## BaSr2Mg [Fm-3m]
HSE results
computed band gap: 0.00 eV

## ScTa2Ga4 [I4/mmm]
GGA-PBEsol results
lowest optical phonon at the zone centre (negative if imaginary): 80.16 cm⁻¹
resistivity from phonons at 300 K (in the basal plane): 32.75 μΩ cm
resistivity from phonons at 300 K (along c): 23.12 μΩ cm
electron-phonon coupling constant λ: 0.336
electrons' mean free path at 300 K: 6.598 nm

## K2Na2SnO4 [C2/m]
GGA-PBEsol results
formation energy: -1.49 eV/atom

## PbGe2SSe2 [P-3m1]
PET-MAD-S 1.6 (machine-learned potential) results
volume: 23.9 Å³/atom

## Na2Ag2TiSe4 [C222]
DD-r²SCANH+SOC results
computed band gap: 2.42 eV

## KLiO [F-43m]
SOGGA results
remark: doubtful
hole mass (harmonic mean over directions): 4.005 m_e

## Ag4Pb2S2Te3Se [P1], on the lattice of Ag4Sn2S2Te3Se
LDA results
density of states within about 0.4 eV of the Fermi level: 0.572 states/eV per atom

## Pd3Te2 [R32]
r²SCAN results
formation energy: -0.40 eV/atom

## NaNbO3 [R3c]
PET-OMAD-S (machine-learned potential) results
mean lattice thermal conductivity at 300 K: 3.168 W/(m K)
lattice thermal conductivity across the c axis at 300 K: 2.988 W/(m K)
lattice thermal conductivity along the c axis at 300 K: 3.528 W/(m K)
mean lattice thermal conductivity at 300 K with a single isotope of each element: 3.169 W/(m K)

## AgY2ScC [P4/mmm]
PET-MAD-S 1.6 (machine-learned potential) results
remark: without LO-TO splitting
highest zone-center phonon: 472 cm-1

## LiRhNiIn [F-43m]
HSE results
bulk modulus: 126 GPa

## MgCd3TeS3 [Cm]
HSE results
formation energy: -0.89 eV/atom

## Cs2Na2MgZnO4 [C2]
rev-vdW-DF2+U results
electron effective mass: 0.32 m_e

## ZrTi3Zn4 [P4mm]
r²SCAN results
resistivity from phonons at 300 K (in the basal plane): 41.76 μΩ cm
resistivity from phonons at 300 K (along c): 83.93 μΩ cm
electrons' mean free path at 300 K: 3.249 nm

## GaB2P3 [P3m1], +0.8% biaxial strain in the (0001) plane
HSE results
volume: 14.4 Å³/atom

## LiZrRhPb [F-43m]
GGA-PBEsol results
volume: 17.0 Å³/atom